Within PET-MAD-S 1.6 (machine-learned potential), Ge2Si3 in R3m, No. 160 (+1.2% shear strain between [11-20] and [0001]) is found to have an energy relative to the unstrained structure of 0.401 meV per atom and a shear stress τ of 0.485 GPa.